First-principles data

When a (001) slab of scandium zirconium oxide Sc3ZrO6 (P21/m) (terminated by O over ScO) is calculated with r2SCAN meta-GGA, the outward displacement of the outermost O atoms relative to the slab centre is -0.07 angstrom.

We ran r2SCAN with HSE06 band edges on interstitial S in AgTaS3 (Cmcm) (in the growth that favours it most) (remark: further charges may be stable) and found that its formation energy E_f of the defect with charge 0 for a Fermi level at the top of the valence band is 1.59 eV.